Computed values

monoclinic Sm5Ru2 (C2/c) | Meep, on r2SCAN | wire-grid extinction ratio at 365 nm: 30.3 dB | wire-grid transmittance at 365 nm: 68 %
trigonal Ta3Cr8Al (P3m1) | Meep, on r2SCAN | wire-grid extinction ratio at 365 nm: 38.1 dB | wire-grid transmittance at 365 nm: 67 %